Calculated properties

Calculations on AgSbSn2O6 [R3, No. 146] with optB88-vdW (remark: doubtful: it relaxed to a cell whose proportions differ from the given one's by over 8%) yield an electron effective mass of 0.41 electron masses.
Calculations on WSSe [Cm, No. 8] (+1.5% axial strain in the [010] direction) with vdW-DF-cx yield an electron effective mass of 0.51 electron masses.
With PBE+D3(BJ), we obtain for LaTeCl [P63mc, No. 186] (remark: doubtful) an electron effective mass of 1.27 electron masses.
Calculations on tetragonal tungsten trioxide [P4/ncc, No. 130] (+3% axial strain in the [110] direction) with DFT-PBEsol (remark: doubtful) yield an electron effective mass of 0.24 electron masses. In the lab, unstrained WO3 (P21/c) shows an electron mass of 0.9 m_e (298 K, approximate value).
With DFT-PBE, we obtain for SnZr2N4 [Imma, No. 74] an electron effective mass of 0.33 electron masses.
Calculations on MgCdHgSe3 [P3m1] (+1.6% biaxial strain in the (11-20) plane, other dimensions held) with PBEsol+D3(BJ) yield an electron effective mass of 0.05 electron masses.
Calculations on a sheet of ZrSnS4 (+0.5% biaxial strain in its plane) with WC (remark: doubtful: the gap is so narrow that the bands may be inverted) yield an electron effective mass of 0.38 electron masses.
Calculations on MgLaYO4 [I4mm, No. 107] with MS2 yield an electron effective mass of 0.53 electron masses.